| Compound | System | Theory | Charge-state transition level (4+/3+) referenced to the VBM [eV] | Charge-state transition level (4+/3+) under the CBM [eV] | Charge-state transition level (3+/2+) referenced to the VBM [eV] |
|---|---|---|---|---|---|
| Lu3Ga5O12 garnet | manganese substituting for gallium (Mn_Ga), site 24d at 0.38 0 0.25 | r2SCAN with HSE06 band edges | 0.06 | 5.14 | 0.41 |